First-principles data

adsorbed CCCCC on Al-terminated Al₃Ti(110) / rev-vdW-DF2 (remark: this method missed its lab check) / formation energy (against CH4(g) and H2(g)) 8.28 eV
the gas-phase reaction [BeF2]2 → 2 BeF2 / a collision-limit estimate on ωB97M-V//PBE0-D3(BJ) (remark: not checked against measurements) / log10 of an upper bound on the high-pressure rate constant in s⁻¹ (200 °C) 0.7 / log10 of an upper bound on the high-pressure rate constant in s⁻¹ (300 °C) 3.6 / log10 of an upper bound on the high-pressure rate constant in s⁻¹ (400 °C) 5.5
single molybdenum adatom on Cu(100) whose surface layer is a quarter Ag / transition-state theory on r2SCAN+rVV10 (remark: not checked against measurements; the search for paths was incomplete; the adatom is metastable, as it's lower once it enters or rearranges the surface; a saddle lies slightly off the traced path; the added element's arrangement is assumed; the prefactor is assumed, and may be tenfold off) / rate per path of exchange with a surface atom (25 °C) 8.9 s⁻¹ / rate per path of exchange with a surface atom (100 °C) 1900 s⁻¹ / rate per path of exchange with a surface atom (250 °C) 860000 s⁻¹ / rate per path of exchange with a surface atom (400 °C) 2.5e+07 s⁻¹
reaction 2 MoOCl4(g) + 7/2 SiH4(g) → MoSi2(s) + MoO2Cl2(g) + 3/2 SiCl4(g) + 7 H2(g) / r2SCAN+rVV10//rev-vdW-DF2 (remark: this method missed its lab check, putting depositions too far uphill) / electronic reaction energy -5.77 eV / reaction free energy with each gas at 1 bar (200 °C) -7.86 eV / reaction free energy with each gas at 1 bar (300 °C) -8.24 eV / reaction free energy with each gas at 1 bar (400 °C) -8.65 eV
Si(100)-(2×1), with one H on each dimer atom, carrying the product of Si-H* + MoCl5 → Si-MoCl4* + HCl, reaction MoCl4* + H2 → MoHCl3* + HCl, 1.18 nm² cell / rev-vdW-DF2//r2SCAN+rVV10 (remark: not checked against measurements) / activation barrier (from the adsorbed state) 0.89 eV / transition-state energy (relative to the separated reactants) 0.85 eV / reaction energy (from the separated reactants to the adsorbed products) 0.79 eV / reaction energy (from the separated reactants to the separated products) 0.99 eV / desorption energy of the gaseous product 0.20 eV
amorphous Si3N4 with 4.3 NH2 and 4.3 NH per nm², MoO2Cl2 adsorbed on a full inhibitor layer of butylamine (bound by BuNH2 → C4H11N*; 1.7 per nm²), 1.16 nm² cell / r2SCAN+rVV10 (remark: not checked against measurements; one patch of a glass that a learned potential made; the slab has a lower form) / molecular adsorption energy (negative if bound) -1.83 eV
short-circuited Al(111)/Pca2_1-ZrO₂(001)/Al(111) heterostructure, 8 cation planes thick, fcc Al strained to fit the film, abrupt single-domain model, polarization counted from cubic fluorite, at the interface that the polarization points away from / r2SCAN+rVV10 (remark: not checked against measurements; the electrode is strained by up to 6.5%) / distance from the film's outermost cations to the electrode's first plane 3.12 Å / buckling of the electrode's first plane 0.23 Å / Bader charge of the nearer half of the electrode 3.85 e/nm² / mean Bader charge of the film's outermost O -1.47 e / greatest height of the film's O beyond its outermost cations 1.24 Å
the gas-phase dissociative ionization e⁻ + AlCl(OMe) → Al(OMe)⁺ + Cl + 2 e⁻ / r2SCAN-D4//ωB97X-D3(BJ) (remark: not checked against measurements) / thermochemical threshold energy at 0 K 11.77 eV
methylated amorphous SiO2 (a model of SiOCH), with 2.8 Si-CH3 and 1.4 OH per nm², reaction [C4H12NSi]* + Ru(C6H6)(chd) → [C4H12NSi]Ru(C6H6)* + chd (Ru(C6H6)(chd) = (benzene)(1,3-cyclohexadiene)ruthenium) at a full inhibitor layer of bis(dimethylamino)dimethylsilane (bound by SiMe2(NMe2)2 + H* → SiC4H12N* + C2H7N; 0.7 per nm²), 1.45 nm² cell, gas at 10 Pa / transition-state theory on HSE06-D3(BJ)//r2SCAN+rVV10 (remark: not checked against measurements; from a constrained structure, not a true saddle; one patch of a glass that a learned potential made; the products lie above the transition state; the slab may have a lower form; with estimated vibrations) / log10 of the net rate per site in s⁻¹, ignoring competing reactions (150 °C) -25.1 / log10 of the net rate per site in s⁻¹, ignoring competing reactions (250 °C) -20.7 / log10 of the net rate per site in s⁻¹, ignoring competing reactions (350 °C) -17.8
scandium-doped ZrO₂ in the polar Pca2_1 phase, Sc on 6.25% of cation sites with compensating V_O on 1.56% of O sites, (111) film at -2% biaxial strain, one quasi-random Zr30Sc2O63 cell, single domain, axis 1 the long one and 3 along the polarization as counted from fluorite / r²SCAN (remark: not checked against measurements) / piezoelectric constant d33,f of a clamped film (along its normal) -3.15 pm/V
amorphous indium-zinc oxide (2:1 In:Zn), O atom (bonded to 3 In; 1.87 Å from the defect) at interstitial H (charge -1; as a hydroxyl; nearest metals Zn at 2.5 Å, Zn at 2.6 Å, In at 2.6 Å, In at 2.6 Å and In at 2.8 Å) / r²SCAN (remark: not checked against measurements; a learned potential made the glass; it may ionize in a larger cell; metals trap two of the electrons, and in HSE06 such forms are almost never as stable as charge +1; includes a lasting rearrangement of the glass; without the cell's charged background, about 0.2 eV higher per unit of positive charge; with the core hole its sign may differ) / initial-state O 1s binding-energy shift (relative to its element's mean in the defect-free film) -0.12 eV / initial-state O 1s binding-energy shift (relative to the same atom without the defect) 0.02 eV
CsTe₂O₆ (Fd3̄m, cubic), r2SCAN structure / GGA-PBEsol / ballistic conductance per area (across the (001) plane) 0.0489 ×10¹⁵ S/m² / ballistic conductance per area (across the (110) plane) 0.0531 ×10¹⁵ S/m² / ballistic conductance per area (across the (111) plane) 0.0544 ×10¹⁵ S/m²
HF-aided aqueous reaction of water with the SiO₂ model cluster Si(OH)₂F-OSiH₃ that breaks the Si–O bond, 3 further explicit waters, etchant at 1 mol/L, associative path / ωB97M-V/C-PCM//B3LYP-D4 (remark: this method missed its lab check) / Gibbs energy of the reactant complex relative to the separated reactants (25 °C) 23.1 kJ/mol / Gibbs energy of the first transition state relative to the separated reactants (Si-O forms and H transfer, 25 °C) 79.2 kJ/mol / Gibbs energy of the first intermediate relative to the separated reactants (adduct, 25 °C) 70.6 kJ/mol / Gibbs energy of the second intermediate relative to the separated reactants (adduct, 25 °C) 62.4 kJ/mol / Gibbs energy of the third transition state relative to the separated reactants (Si-O breaks, 25 °C) 61.9 kJ/mol / Gibbs energy of the product complex relative to the separated reactants (25 °C) 39.1 kJ/mol
RhAl (Pm-3m), randomly placed Rh vacancies, 6.1 per 100 lattice sites, or 12% of the Rh sites, atoms at rest, averaged over directions / r2SCAN + Kubo-Greenwood on PBEsol geometries (remark: not checked against measurements; over 15% unsure, as the sampled cells differ) / residual resistivity 65.1 μΩ cm / residual resistivity per defect concentration 11 μΩ cm per % of sites
the gas-phase ion-pair formation e⁻ + InH2(NiPr2) → InH(NiPr2)⁺ + H⁻ + e⁻ / PBE0-D3(BJ)//ωB97X-D3(BJ) (remark: not checked against measurements) / thermochemical threshold energy at 0 K 8.13 eV
loss of O⁻ from BrO₂ on gas-phase electron attachment to leave neutral BrO / r2SCAN-D4//ωB97X-D3(BJ) (remark: not checked against measurements) / thermochemical threshold energy at 0 K 0.87 eV
C49 HfGe₂, r2SCAN structure, axes c < a < b / GGA-PBEsol / ballistic conductance per area (across the (001) plane) 0.416 ×10¹⁵ S/m² / ballistic conductance per area (across the (100) plane) 0.392 ×10¹⁵ S/m² / ballistic conductance per area (across the (010) plane) 0.215 ×10¹⁵ S/m² / ballistic conductance per area (across the (110) plane) 0.385 ×10¹⁵ S/m² / ballistic conductance per area (across the (101) plane) 0.390 ×10¹⁵ S/m² / ballistic conductance per area (across the (011) plane) 0.408 ×10¹⁵ S/m²
gaseous O3⁻, doublet, anion of: ozone / ωB97X-D3(BJ) / zero-point energy 0.169 eV
SiH₂Cl₂ + SiH₃N(CH₃)₂ → SiHCl₂N(CH₃)₂ + SiH₄ (gas-phase ligand exchange) / r2SCAN-D4//ωB97X-D3(BJ) (remark: not checked against measurements) / reaction enthalpy at 298 K -34.0 kJ/mol
β-Ga₂O₃ (C2/m, monoclinic), C(O)-Hᵢ pair, charge 0, spin 1/2, on the O site with 3 Ga at a mean 1.91 Å, about Cs symmetry, nucleus: Ga with 4 O at 1.83 to 1.87 Å, 3.51 Å from the atom with the most spin, mean of 2 alike / HSE (remark: this charge is never the stable one; the sign means little, as η is near 1) / quadrupole coupling eQVzz/h of ⁶⁹Ga 13.6 MHz / field-gradient asymmetry η 0.97
atomistic model 2 of a layer of SiO₂ on top of Si₃N₄, Si atom (bonded to 3 N at 1.87 to 1.97 Å; 0.0 Å from the defect's centre; 2.3 Å into the amorphous Si3N4 from the interface) at a Si dangling bond (backed by three N) (charge -1; 2.3 Å into the amorphous Si3N4 from the interface) in a stack / r2SCAN ΔSCF on HSE06 geometries (remark: atoms' shifts narrowly missed their lab check; one small model of the interface; the frozen core made Si's shifts 12% too large in test molecules) / core-level Si 2p binding-energy shift (relative to the same atom without the defect) -2.24 eV
GaAs (F-43m), C on Ga's site at the intrinsic stacking fault on (111), charge +1, relative to its site in the bulk on the polar fault's lower-energy side / PBEsol on rescaled r2SCAN geometries (VASP) (remark: not checked against measurements; uncertain by about 0.005 eV from the potential step across the fault) / site energy (0.4 Å from the fault's middle towards the cation face, in hexagonal stacking) -0.002 eV / site energy (2.9 Å from the fault's middle towards the anion face, in hexagonal stacking) 0.050 eV / site energy (3.7 Å from the fault's middle towards the cation face, in cubic stacking) -0.028 eV
hexagonal GaN, Nᵢ center, charge 0, Cs symmetry, atom: the defect's N, with 1 N and 2 Ga as neighbours / r²SCAN / single-atom (Einstein) wavenumber (stiffest axis, with all other atoms held) 923 cm-1 / single-atom (Einstein) wavenumber (middle axis, with all other atoms held) 675 cm-1 / single-atom (Einstein) wavenumber (softest axis, with all other atoms held) 363 cm-1
Zr-N bond-breaking reaction in wet etching of an oxidized zirconium nitride surface (modeled as the cluster Zr(OH)₃-NHZr(OH)₃) by aqueous HF, 3 further explicit waters, etchant at 1 mol/L, a path on which the metal first binds the new group / r2SCAN-D4/SMD//B3LYP-D4 (remark: this method missed its lab check; the change with temperature is unreliable; rough, as its top isn't a saddle; the metal has fewer neighbors than in many solids, so may react far more easily than its film; the metal may hold too few waters; ωB97M-V's barriers on metals are below measured ones; forms with a further bridge, which can be much lower, were left out) / log10 of the Eyring rate per bond in s⁻¹ (80 °C, 1 mol/L of etchant) 6.0
e + GeFI → F + GeI+ + 2e (dissociative ionization, gas phase) / ωB97M-V//ωB97X-D3(BJ) (remark: not checked against measurements) / thermochemical threshold energy at 0 K 12.47 eV
H₂S on InP(100)-(2×2) whose top layer is P dimers, each capped by one H, coverage 0.72 per nm², intact / r2SCAN+rVV10 / net Bader charge on the adsorbate -0.01 e / vacuum level shift on adsorption -0.16 eV
InAs (F4̄3m, cubic), glide on (111) with slip vector 1/6[112̄], in the glide set, beside an intrinsic fault, as in twinning / HSE06 on r2SCAN geometries (remark: not checked against measurements; the cell has little or no gap) / unstable stacking fault energy (relaxed only along the normal, relative to the perfect crystal) 1067 mJ/m² / fault energy after the whole slip (relaxed only along the normal, relative to the perfect crystal) 29.7 mJ/m²
lone molybdenum adatom at a close-packed step on Mo(110) whose edge has aluminum in every second site / GGA-PBEsol (remark: the adatom is metastable, as it's lower once it enters or rearranges the surface; the added element's arrangement is assumed) / energy at the step's foot relative to the terrace -0.710 eV
gas-phase reaction e + CClBr₂I → CBr₂I + Cl⁺ + 2e / CCSD(T)//ωB97X-D3(BJ) / thermochemical threshold energy at 0 K 15.75 eV
amorphous In-Ga-Zn oxide (In:Ga:Zn = 2:1:1), Ga atom (bonded to 5 O; 3.54 Å from the defect) at interstitial H (charge -1; as a hydroxyl; nearest metals In at 2.8 Å, In at 2.8 Å, In at 2.9 Å, In at 3.0 Å and In at 3.1 Å) / HSE06 on r2SCAN geometries (remark: such values missed their lab check; a learned potential made the glass; it may ionize in a larger cell; metals trap two of the electrons, and in HSE06 such forms are almost never as stable as charge +1; includes a lasting rearrangement of the glass) / quadrupole coupling C_Q of ⁷¹Ga -12.1 MHz
pristine platinum (111) surface, one impact of a neutral 6.8 eV Xe atom, incident at 45° from the normal, on a line that passes 1.30 Å from Pt at the top and 0.93 Å from Pt at the top, slab at 0 K, at the moment of the greatest force on the projectile / RPBE on r2SCAN geometries (remark: not checked against measurements; one trajectory, not a mean) / potential energy (relative to the slab at rest and the projectile far away) 3.72 eV
amorphous InGaZnO_x (In/Ga/Zn molar ratio 3/1/2), Zn atom (bonded to 4 O; 3.60 Å from the defect) at interstitial H (charge +1; as a hydroxyl; nearest metals Zn at 2.3 Å, Zn at 2.3 Å, In at 2.6 Å, In at 2.9 Å and In at 3.0 Å) / r²SCAN (remark: not checked against measurements; a learned potential made the glass; without the cell's charged background, about 0.2 eV higher per unit of positive charge; with the core hole its sign may differ) / initial-state Zn 1s binding-energy shift (relative to its element's mean in the defect-free film) 0.32 eV / initial-state Zn 1s binding-energy shift (relative to the same atom without the defect) 0.06 eV